Compound & Symmetry & Case & Method & Remark & Result & measured \\
\hline
thorium titanate (ThTi$_{2}$O$_{6}$) & C2/c & - & BLYP & - & hole eff. mass (directional harmonic avg.) 2.456 m₀ & - \\
ordered SrZr$_{0.5}$Hf$_{0.5}$O$_{3}$ & Pmm2 & at the lattice parameters of Sr$_{2}$ZrTiO$_{6}$ & DFT (PBEsol) & doubtful & hole eff. mass (directional harmonic avg.) 1.285 m₀ & - \\
TiGe$_{2}$O$_{6}$ & C2 & uniaxial ε_[001] = +3%, ε$_{⊥}$ = 0 & optB88-vdW & doubtful & hole eff. mass (directional harmonic avg.) 4.517 m₀ & - \\
orthorhombic silicon disulfide & - & - & DFT-LDA & - & hole eff. mass (directional harmonic avg.) 1.448 m₀ & - \\
Cd5S3Se2 & R3m & at 2 GPa & mBJ & - & hole eff. mass (directional harmonic avg.) 0.494 m₀ & - \\
SbPO$_{5}$ & C2/c & [010], [100] shear strain component = +3.6% & optB88-vdW & doubtful & hole eff. mass (directional harmonic avg.) 4.061 m₀ & - \\
Zr$_{2}$TiSiO$_{8}$ & Cmmm & -3% axial strain in the [100] direction & DFT (PBE) & doubtful & hole eff. mass (directional harmonic avg.) 2.034 m₀ & - \\
InGaO$_{3}$ & P6$_{3}$/mmc & +1.6% (0001) biaxial strain & r2SCAN meta-GGA & - & hole eff. mass (directional harmonic avg.) 1.547 m₀; strain energy E$_{s}$ 5.631 meV/atom; average in-plane stress (tensile positive) 4.742 GPa & - \\
InBN$_{2}$ & Amm2 & - & r²SCAN+rVV10 & doubtful & hole eff. mass (directional harmonic avg.) 0.347 m₀ & - \\
ordered Cd$_{0.5}$Zn$_{0.5}$SnO$_{2}$ & Imm2 & pressure: 1.5 GPa & rev-vdW-DF2 & doubtful & hole eff. mass (directional harmonic avg.) 0.613 m₀ & - \\
sodium indate (NaInO$_{2}$) & R$\bar{3}$m & - & LAK & doubtful & hole eff. mass (directional harmonic avg.) 1.534 m₀ & - \\
rutile GeO2 & P42/mnm & +1% biaxial strain in the (001) plane & DFT (PBE) & - & hole eff. mass (directional harmonic avg.) 1.329 m₀ & - \\
BiGaAl$_{2}$Sb$_{4}$ & P$\bar{4}$m2 & - & r2SCAN meta-GGA & doubtful: the gap is so narrow that the bands may be inverted & hole eff. mass (directional harmonic avg.) 0.424 m₀ & - \\
ordered In$_{0.5}$Ga$_{0.5}$P & P3m1 & - & DFT (PBE) & - & hole eff. mass (directional harmonic avg.) 0.158 m₀ & - \\
silver aluminium sulfide (AgAlS$_{2}$) & P3m1 & -1% axial strain in the [1$\bar{1}$00] direction & DFT (PBEsol) & - & hole eff. mass (directional harmonic avg.) 0.730 m₀; strain energy E$_{s}$ 0.613 meV/atom; uniaxial normal stress (compression negative) -1.111 GPa & - \\
YZnGaO$_{4}$ & R3m & +0.8% (10$\bar{1}$0) biaxial strain & DFT (PBE) & doubtful & hole eff. mass (directional harmonic avg.) 1.669 m₀ & - \\
Sn$_{5}$O$_{6}$ & P2$_{1}$/c & - & DFT (PBEsol) & - & hole eff. mass (directional harmonic avg.) 0.760 m₀ & - \\
calcium zirconate (CaZrO$_{3}$) & P4mm & - & DFT (PBE) & doubtful & hole eff. mass (directional harmonic avg.) 1.675 m₀ & - \\
CuAlGeSe4 & I-4 & -2% biaxial strain in the (100) plane & vdW-DF-C09 & - & hole eff. mass (directional harmonic avg.) 0.272 m₀ & - \\
brookite (titanium dioxide) & - & -3% axial strain in the [001] direction & DFT (PBE) & - & hole eff. mass (directional harmonic avg.) 1.556 m₀; strain energy E$_{s}$ 6.427 meV/atom; uniaxial normal stress (compression negative) -6.054 GPa & unstrained TiO2 (anatase, I41/amd): hole mass = 0.8 m_e (298 K) \\
ZrSiC$_{2}$ & P6$_{3}$mc & -2% (10$\bar{1}$0) biaxial strain & DFT (PBEsol) & doubtful: the k-points may have missed a band edge, or a crossing of bands & hole eff. mass (directional harmonic avg.) 0.272 m₀ & - \\
SnSi3O8 & C2 & - & DFT (PBE) & - & hole eff. mass (directional harmonic avg.) 3.433 m₀ & - \\
BiSbSe$_{2}$Te & R3m & - & optB88-vdW & - & hole eff. mass (directional harmonic avg.) 0.187 m₀ & - \\
SrSc2TiO6 & R32 & - & DFT (PBEsol) & doubtful & hole eff. mass (directional harmonic avg.) 1.566 m₀ & - \\
SnGe7O8 & Cm & - & rVV10 & - & hole eff. mass (directional harmonic avg.) 0.553 m₀ & - \\
Zn4GeSiO8 & P3m1 & - & DFT (PBEsol) & - & hole eff. mass (directional harmonic avg.) 1.290 m₀ & - \\
ordered ZnGa$_{0.5}$In$_{1.5}$O$_{4}$ & Cm & - & mBJ & - & hole eff. mass (directional harmonic avg.) 1.617 m₀ & - \\
Sr2ZrPbO6 & P4mm & - & SCAN & doubtful & hole eff. mass (directional harmonic avg.) 1.488 m₀ & - \\
GaAlO$_{3}$ & R3m & -1.6% (11$\bar{2}$0) biaxial strain & DFT (PBEsol) & - & hole eff. mass (directional harmonic avg.) 0.822 m₀; strain energy E$_{s}$ 5.473 meV/atom; average in-plane stress (tensile positive) -5.458 GPa & - \\
ordered GaSe$_{0.25}$S$_{0.75}$ & P3m1 & - & PBE+D3(BJ) & - & hole eff. mass (directional harmonic avg.) 0.349 m₀ & - \\
ordered GaP$_{0.5}$As$_{0.5}$ & Pmn2$_{1}$ & +1% (001) biaxial strain & r2SCAN meta-GGA & - & hole eff. mass (directional harmonic avg.) 0.197 m₀; strain energy E$_{s}$ 1.779 meV/atom; average in-plane stress (tensile positive) 1.320 GPa & - \\
LiCu$_{3}$O$_{2}$ & R$\bar{3}$m & - & DFT (PBEsol) & - & hole eff. mass (directional harmonic avg.) 0.482 m₀; arithmetic mean of the Voigt and Reuss shear moduli 8.62 GPa; Young's modulus (Voigt–Reuss–Hill average) 25.12 GPa; C11 110.2 GPa; C12 98.16 GPa & - \\